DFT results

formula; space group; case; theory; remark; result
monoclinic ZrO2; -; nitrogen interstitial defect, net magnetization 0 μB (q = +3), 1 μB (q = +2); HSE; such energies were too low in their lab check; vertical luminescence energy for conduction-band electron capture, initial defect charge +3 2.72 eV
diamond (C); -; zinc on a lattice site, net magnetization 3 μB (q = +1), 2 μB (q = 0); DD-r²SCAN; "the spin is unsure; such values missed their lab check"; "vertical luminescence energy for conduction-band electron capture, initial defect charge +1 4.29 eV; vertical defect-to-conduction-band transition energy, initial charge 0 4.69 eV; vertical emission energy for radiative hole capture at charge state 0 0.90 eV; optical ionization energy (vertical) for hole detrapping from charge +1 1.30 eV"
monoclinic HfO2; P21/c; In on Hf's site next to Nb on Hf's site, net spin 1 μB at charge -1 and 2 μB at charge -2, in a metastable form at charge -1; HSE; "the pair isn't bound at some charges; such energies were too low in their lab check"; "vertical luminescence energy for conduction-band electron capture, initial defect charge -1 0.07 eV; vertical defect-to-conduction-band transition energy, initial charge -2 1.86 eV"
cubic BN; -; hydrogen interstitial defect, net magnetization 0 μB (q = +1), 1 μB (q = 0); HSE; such energies were too low in their lab check; "vertical luminescence energy for conduction-band electron capture, initial defect charge +1 0.89 eV; vertical defect-to-conduction-band transition energy, initial charge 0 2.63 eV; vertical emission energy for radiative hole capture at charge state 0 3.16 eV; optical ionization energy (vertical) for hole detrapping from charge +1 4.90 eV"
monoclinic Ga2O3; -; pair made of a missing oxygen atom and beryllium at the gallium position, Ga site: 4-fold O coordination, mean distance 1.84 Å, O site: 3-fold Ga coordination, mean distance 1.91 Å, net moment 1 μB (q = 0) and 0 μB (q = -1), metastable geometry for q = -1; DD-r²SCAN; "one charge is never the lowest (negative U); the host also self-traps holes; such values missed their lab check"; vertical emission energy for radiative hole capture at charge state -1 2.56 eV
4H-SiC; -; pair made of a hydrogen interstitial defect and magnesium at the silicon position, Si site with quasi-cubic stacking, spin magnetic moments of 2 μB in the +1 charge state and 1 μB in the 0 charge state, with the +1 state in a metastable atomic configuration; HISS; such values missed their lab check; "vertical luminescence energy for conduction-band electron capture, initial defect charge +1 2.85 eV; vertical defect-to-conduction-band transition energy, initial charge 0 3.65 eV; optical ionization energy (vertical) for hole detrapping from charge +1 0.83 eV"
alpha-Al2O3; R-3c, #167; platinum at the aluminum position, net magnetization 2 μB (q = -1), 1 μB (q = -2); HISS; "one charge is never the lowest (negative U); such values missed their lab check"; "vertical luminescence energy for conduction-band electron capture, initial defect charge -1 0.76 eV; vertical defect-to-conduction-band transition energy, initial charge -2 4.94 eV; vertical emission energy for radiative hole capture at charge state -2 4.50 eV; optical ionization energy (vertical) for hole detrapping from charge -1 8.68 eV"
B1 MgO; -; silver at the magnesium position, net magnetization 1 μB (q = +2), 2 μB (q = +1); HSE; such energies were too low in their lab check; "vertical luminescence energy for conduction-band electron capture, initial defect charge +2 4.89 eV; optical ionization energy (vertical) for hole detrapping from charge +2 1.65 eV"
HfZrO4; Pc, #7; missing hafnium atom, net magnetization 1 μB (q = -1), 0 μB (q = -2); DD-r²SCAN; such values missed their lab check; "vertical luminescence energy for conduction-band electron capture, initial defect charge -1 2.47 eV; vertical defect-to-conduction-band transition energy, initial charge -2 5.63 eV"
diamond cubic Si; -; pair made of an oxygen interstitial defect and a fluorine interstitial defect, overall spin moment 1 μB when the defect charge is 0, 0 μB when it is -1, metastable arrangement when it is 0; HSE; "one charge is never the lowest (negative U); such energies were too low in their lab check"; "vertical luminescence energy for conduction-band electron capture, initial defect charge 0 0.41 eV; optical ionization energy (vertical) for hole detrapping from charge 0 0.73 eV"
hexagonal La2O3; P-3m1, #164; fluorine at the oxygen position, O site with 6 La ligands, mean bond length 2.73 Å, net spin moment 0 μB when the charge is +1 and 1 μB when it is 0; HSE; "the host also self-traps holes; such energies were too low in their lab check"; vertical emission energy for radiative hole capture at charge state 0 3.98 eV
cubic GaAs; -; pair made of a hydrogen interstitial defect and sulfur at the arsenic position, overall spin moment 0 μB when the defect charge is +2, 1 μB when it is +1, metastable arrangement when it is +1; HISS; "one charge is never the lowest (negative U); the pair isn't bound at some charges; such values missed their lab check"; "vertical luminescence energy for conduction-band electron capture, initial defect charge +2 0.23 eV; vertical defect-to-conduction-band transition energy, initial charge +1 1.11 eV; vertical emission energy for radiative hole capture at charge state +1 0.61 eV; optical ionization energy (vertical) for hole detrapping from charge +2 1.49 eV"